Calculated properties

Si(110) surface with each topmost Si atom bonded to one H atom, etch step (*Si)(*SiH)2SiH + CF2(g) → (*SiH)2SiH-CF2-*Si (CF2 inserting into the Si-Si back bond), cell area 1.25 nm² by r²SCAN+rVV10 -> ZPE correction to E_a (adsorbed state → TS) 0.04 eV, transition-state ZPVE relative to that of the separated reactants 0.05 eV, ZPE correction to the reactant adsorption energy 0.01 eV, zero-point energy difference, product minus isolated reactants 0.10 eV
otherwise H-terminated Ge(001)-(2×1), reaction SiH2CH3* → SiH* + CH4(g) (elimination from an adsorbed fragment; the group's CH3 leaves with one of its own H atoms) at the two atoms of one dimer (Ge-SiH2CH3 and Ge-H), 2.56 nm² supercell by r²SCAN+rVV10 -> ZPVE correction to the barrier height, referenced to the path's starting point -0.07 eV, ZPE(separated products) − ZPE(initial state) -0.02 eV
α-cristobalite SiO₂(101) with single silanols (one OH per surface Si) at 4.9 per nm², reaction O-H* + SiMe3(OMe) + MeNH2 → O-SiMe3* + MeOH + MeNH2 (first ligand exchange), 1.63 nm² supercell by r²SCAN+rVV10 (remark: the saddle may be that of another motion) -> zero-point vibrational energy (ZPVE) correction to the barrier height, measured from the adsorbed state -0.01 eV, change in the transition-state energy on including ZPE, versus separated reactants 0.03 eV
clean Si(001)-2×1 capped by two atomic layers of Ge, reaction AsH3(g) → AsH2* + H* (dissociative adsorption) at the two atoms of one dimer (bare Ge and bare Ge), 2.36 nm² supercell by r²SCAN+rVV10 -> zero-point vibrational energy (ZPVE) correction to the barrier height, measured from the adsorbed state -0.09 eV, change in the transition-state energy on including ZPE, versus separated reactants -0.03 eV, zero-point energy correction to the adsorption energy before reaction 0.06 eV, zero-point vibrational contribution to the energy of reaction, with the separated reactants as the zero of energy and the product as the final state 0.04 eV